## ordered SnS₀.₅Se₁.₅ (space group R-3m), freestanding sheet, number of layers: 2
HSE06+D3 results
energy of cleavage: 0.2 J/m²

## vanadium selenide V₂Se₃ (space group C2/m), freestanding sheet, layer count 1
rVV10 results
energy of cleavage: 0.5 J/m²

## GeSeTe (space group P2₁/m), freestanding sheet, number of layers: 2
r²SCAN+rVV10 results
energy of cleavage: 0.4 J/m²

## AlPS₄ (space group C2/m), freestanding sheet, number of layers: 2
HSE06+D3 results
energy of cleavage: 0.2 J/m²

## 1T-PdSe₂ (space group P-3m1), freestanding sheet, number of layers: 2
rVV10 results
energy of cleavage: 0.8 J/m²

## ClHLu (space group R-3m), freestanding sheet, number of layers: 3
r²SCAN+rVV10+SOC results
energy of cleavage: 0.3 J/m²

## SSeW (space group Pnnm), freestanding sheet, number of layers: 2
PET-OMAD-S+D3(BJ) (machine-learned potential) results
energy of cleavage: 1.0 J/m²

## ordered SnSe₁.₅Te₀.₅ (space group Pm), freestanding sheet, number of layers: 2
rVV10 results
energy of cleavage: 0.4 J/m²